First-principles data

## monoclinic Fe3ScO6 (C2/c, No. 15)
hybrid DFT (HSE06) results
mean atomic volume: 11 Å3/atom

## HfMn3Rh4 (Im-3m)
DFT (r2SCAN) results
mean atomic volume: 15 Å3/atom

## monoclinic K4Fe3BO8 (Cc, No. 9)
r2SCAN+U results
mean atomic volume: 14 Å3/atom

## orthorhombic LuAl3O6 (Pna21, No. 33)
DFT (r2SCAN) results
mean atomic volume: 10 Å3/atom

## triclinic BiSi2Se6 (P-1, No. 2)
DFT (r2SCAN) results
mean atomic volume: 31 Å3/atom

## monoclinic PbZnO2(OH)2 (P21/c, No. 14)
r2SCAN+rVV10 results
mean atomic volume: 10 Å3/atom

## orthorhombic Co2IrO4 (Imma, No. 74)
r2SCAN+U results
mean atomic volume: 11 Å3/atom

## tetragonal Ba2ZnZrS5 (I4/mmm, No. 139)
DFT (r2SCAN) results
mean atomic volume: 29 Å3/atom

## rhombohedral Fe5Co2 (R-3m, No. 166)
DFT (r2SCAN) results
mean atomic volume: 12 Å3/atom

## monoclinic Cs2Au2CdBi2 (C2/m, No. 12)
DFT (r2SCAN) results
mean atomic volume: 45 Å3/atom

## hexagonal ZnSiO2 (P-6m2, No. 187)
DFT (r2SCAN) results
mean atomic volume: 15 Å3/atom

## MgGeO2(OH)2 (Fdd2)
HSE06+D3 results
mean atomic volume: 8 Å3/atom